Computed values

We ran r2SCAN on the (0 0 1) face of monoclinic Ag4As8Bi7 in P2_1/m (slab: large) and found that its adsorption energy of COOH by r2SCAN is -0.92 eV, its adsorption energy of HCOO by r2SCAN is -0.88 eV and its adsorption energy of COOH less that of HCOO by r2SCAN is -0.05 eV.